Calculated properties

1. α-cristobalite SiO2(101) with 4.9 single silanols per nm², etch step (*O)3Si(OH) + HCl(g) + H2O(g) → (*O)3SiCl + H2O(g) + H2O(g) (HCl replacing OH, with H2O as the proton's relay), 1.63 nm² cell: r2SCAN+rVV10 (remark: this method missed its lab check on barriers; a higher saddle may lie on the way; the saddle covers only a later part of the step; the saddle covers only part of the step) energy barrier of the back reaction from the adsorbed products 0.34 eV